First-principles data

compound, system, functional, remark, IR intensity gained per cell (single-line equivalent at equal height) [km/mol]
hydroxylated (101) face of α-cristobalite SiO2 with 4.9 OH nm⁻² present as single silanols, "gain peak (mostly the O-H stretch of hydrogen-bonded OH bonded to Si; the lower in wavenumber of 2 such) in the infrared difference spectrum (after less before, reacting groups only, field normal to the surface, 20 cm-1 line width) of the step Ge-O-H* + HfCl4 → Ge-O-HfCl3* + HCl (earlier: GeCl4 binds at O-H and loses Cl as HCl, then H2O replaces the grafted group's Cl with OH, releasing HCl (three times)), supercell cross-section 1.6 nm²", r2SCAN+rVV10, not checked against measurements; the product may have lower forms, 120